Calculated properties

We ran RPBE ΔSCF on r2SCAN+rVV10 geometries on a surface Co atom (bonded to 9 Co, and to W of the adsorbate; 0.1 Å below the adsorbate-free surface's top heavy atom) beside reacted WOCl4 (split into Cl3OW (on Co) and Cl (on Co)) on pristine Co(0001) (adsorbate coverage of 1.19 per nm²) (remark: its lab check passed, but had no case like this; its calibration, in a metal, may not carry over; other products may be lower; about the mean of a spin-split line) and found that its Co 2p3/2 BE (vs. E_F, one-point calibration to experiment) is 778.48 eV.